Within rVV10, an isolated sheet of Sb2S3 is found to have a conduction band minimum below the vacuum level of 5.36 eV.
Li2ZrN2 [P-3m1] (-1.5% uniaxial strain along [11-20]) was studied in HSE06@PBE, where its theoretical band gap E_g equals 2.83 eV.
Within MACE-MPA-0 (machine-learned potential), tetragonal CsMn2P2 [I4/mmm] ((001) in-plane biaxial strain of +1.6%, no out-of-plane cell relaxation) is found to have a total energy per atom referenced to zero strain of 4.402 meV/atom and an avg. in-plane stress (+ = tension) of 1.990 GPa.
delta-MoN [P63mc] (-0.8% (0001) biaxial strain) was studied in r²SCAN, where its unit cell dimension a equals 5.703 Å, its cell length c equals 5.667 Å, its ρ equals 9.151 g/cc, its mean distance to the closest neighbouring atom equals 2.140 Å, its shortest Mo nearest-neighbour distance equals 2.124 Å and its d_max from Mo to its first coordination shell equals 2.220 Å. When unstrained MoN (hexagonal) is measured, the density is 9.2 g/cm³ (298 K). When unstrained MoN (hexagonal, N superlattice, P63mc) is measured, a = 5.725, c = 5.608 Å.
Within PET-MAD-S 1.6+D3(BJ) (machine-learned potential), cinnabar-type HgSe (+1.5% (0001) biaxial strain) is found to have a total energy per atom referenced to zero strain of 1.233 meV/atom and an avg. in-plane stress (+ = tension) of 0.472 GPa.
Within PBE+D2, trigonal AlBP2 [P3m1] is found to have a density of states N(E) averaged over approximately E_F ± 0.4 eV of 0.306 states/eV per atom.
orthorhombic Al2B2N3P [Pmm2] (under 1 GPa pressure) was studied in rev-vdW-DF2, where its CBM effective mass equals 0.45 mₑ.
orthorhombic GeTeO4 [Cmmm] was studied in PBE+SOC, where its CBM effective mass equals 0.85 mₑ.
Within GGA-PBE, tetragonal Ba2RuSnO6 [P4/mmm] is found to have a density of states N(E) averaged over approximately E_F ± 0.2 eV of 0.334 states/eV per atom.
Within GGA-PBEsol, YSbTe4 [P-6m2] (at 1.5 GPa) is found to have a density of states N(E) averaged over approximately E_F ± 0.2 eV of 0.565 states/eV per atom.
orthorhombic MoWO5 [Amm2] was studied in r2SCAN+rVV10 (remark: doubtful: it includes the strain energy of another functional's geometry), where its enthalpy of formation equals -2.19 eV per atom.
Within GGA-PBE, tetragonal TaVS5 [I4mm] (under 3 GPa pressure) is found to have a density of states N(E) averaged over approximately E_F ± 0.2 eV of 0.556 states/eV per atom.